Computed values

Within rev-vdW-DF2, the reaction Rh(acac)(cod)* → Rh(CH3C(O)CHC(CH2)O)(cod)* + H* on Rh(211) precovered with 5.6 CH3 per nm² (1.78 nm² cell, acac: acetylacetonate, cod: 1,5-cyclooctadiene) (remark: this method missed its lab check on clean surfaces' barriers; the clean surface was searched harder than the layer; it binds differently on the clean surface) is found to have an energy of the transition state less that on the clean surface, both relative to the gas of 3.11 eV.